DFT results

Within optB88-vdW, the (110) ZnZr4Hf surface (P4/mmm, #123) (slab thickness = 4.4 Å) is found to have a density of states within about 0.2 eV of the Fermi energy of 1.338 states/eV per atom.

Within r²SCAN, a neutral vacant beryllium site (site 2 of 2) in RuBe2 (P6_3/mmc, #194) (36 atoms per supercell) is found to have an average outward breathing displacement of the defect's nearest neighbours of -0.033 Å and a maximum change in position of a host atom of 0.066 Å.

Within PBEsol+DMFT, Pt15MoN32 (R-3, #148) is found to have a largest local d moment surviving at long times in the paramagnet of 1.949 Bohr magnetons and a maximum instantaneous local moment of a d shell of 2.353 Bohr magnetons.

Within PBEsol+DMFT, the (110) alpha-Co2Si surface (slab thickness = 4.4 Å) is found to have a largest local d moment surviving at long times in the paramagnet of 0.676 Bohr magnetons, a maximum instantaneous local moment of a d shell of 1.513 Bohr magnetons and a ratio of the quasiparticle effective mass to the band mass of 2.105.

The (11-20) surface of CaGeSeO6 (P312) (9.8 Å film) was studied in MS0, where its E_vac − E_CBM equals 4.56 eV.

the (100) AlWO4 surface (Cmmm, #65) (slab thickness = 9.5 Å) was studied in HSE06, where its density of states within about 0.2 eV of the Fermi energy equals 0.129 states/eV per atom.

Y4AuAl3 (P4/mmm) was studied in PET-MAD-S 1.6 (machine-learned potential), where its lowest Γ-point phonon frequency excluding acoustic modes (imaginary reported as negative) equals 55.69 cm-1.

A tin dopant on a silicon site in beta-MoSi2 (dopant: Sn, 5.56%) was studied in HISS, where its calculated maximum bandgap in the neighbourhood of the Fermi energy equals 0.581 eV and its calculated electronic gap between occupied and empty levels equals 0.581 eV.

Within LDA, NiPdCo (P3m1, #156) is found to have a density of states within about 0.4 eV of the Fermi energy of 1.304 states/eV per atom, a spin polarisation near the Fermi level of -57.22 % and a highest spin magnetic moment among all atomic sites of 1.769 Bohr magnetons.

Mg2Al3GaGe2N8 (Cm) was studied in r²SCAN, where its volume per atom equals 11.3 A^3/atom.

Pr2NBi (P4/nmm, #129) was studied in r²SCAN, where its net spin moment equals 1.00 μB per atom.

A neutral N vacancy (6-fold site) in LiSr2Fe2N3 (C2/c) (32-atom cell) was studied in GGA-PBEsol, where its density of states within about 0.4 eV of the Fermi energy equals 0.463 states/eV per atom, its spin polarisation near the Fermi level equals 3.31 %, its cell spin magnetic moment equals 0.508 Bohr magnetons and its highest spin magnetic moment among all atomic sites equals 1.656 Bohr magnetons.

Within HSE06, Co substituting for Pt in HfPtNi4 (F-43m) (1 in 4) (remark: doubtful: the cells may be in different spin or electronic states, so their differences needn't come from the stated change) is found to have a density of states within about 0.4 eV of the Fermi energy of 0.349 states/eV per atom.

Within r2SCAN+rVV10, the (010) Cu7Ni3 surface (C2/m, #12) (slab thickness = 7.1 Å) (remark: doubtful: it includes the strain energy of another functional's geometry) is found to have an E_surf of 2.33 J m-2.

Within HSE06, a neutral vacant cesium site (site 1 of 2) in Sn2Cs2O3 (R-3m, #166) (28 atoms per supercell) is found to have a calculated maximum bandgap in the neighbourhood of the Fermi energy of 1.754 eV and a calculated electronic gap between occupied and empty levels of 0.000 eV.

A lead dopant on a silver site (next to 8 Ag and 4 Ga) in SnGaAg6 (P4/mmm, #123) (on 1 of 24 sublattice sites) was studied in r2SCAN+rVV10 (remark: doubtful), where its density of states within about 0.4 eV of the Fermi energy equals 0.293 states/eV per atom.

Within r²SCAN, Co3Fe4 (I4/mmm, #139) is found to have an E_form of -0.21 eV atom⁻¹.

AlGaBaS4 (P4/nbm, #125) was studied in PET-OMAD-S+D3(BJ) (machine-learned potential), where its second-order elastic constant C44 equals 16.67 GPa, its Poisson's ratio (Voigt–Reuss–Hill average) equals 0.278, its polycrystalline longitudinal sound velocity equals 4.168 km/s, its polycrystalline transverse sound velocity equals 2.312 km/s and its Debye temperature from elastic constants equals 266.5 K.

the (100) Al5Ga2N7 surface (C2/m, #12) (slab thickness = 9.1 Å) was studied in SCAN+rVV10 (remark: doubtful: the cells may differ in a second way, such as a distortion that only some of them made, so their differences needn't come from the stated change), where its calculated band gap Eg equals 2.37 eV.

Within PET-OMat-S (machine-learned potential), a neutral P interstitial in MnPt5P (P4/mmm) (28-atom cell, from the pure elements) is found to have an energy of formation of 1.61 eV.

A neutral tin self-interstitial in Sn2CdPbSe4 (Pm, #6) (32-atom supercell, referenced to the pure elements) was studied in r²SCAN (remark: doubtful: it includes the strain energy of another functional's geometry), where its energy of formation equals 1.42 eV.

Within r2SCAN+D3(BJ)-ATM, S substituting for As in In3Al3P2As4 (C222) (12.5% S) is found to have a calculated maximum bandgap in the neighbourhood of the Fermi energy of 1.382 eV and a calculated electronic gap between occupied and empty levels of 0.000 eV.

the (11-20) GaBP2 surface (P3m1, #156) (slab thickness = 7.0 Å) was studied in HSE06, where its calculated band gap Eg equals 1.86 eV.

Ge substituting for Bi in Ni5GaBi (P4/mmm) (1 in 4) was studied in HSE06, where its energy of substitution equals -0.44 eV.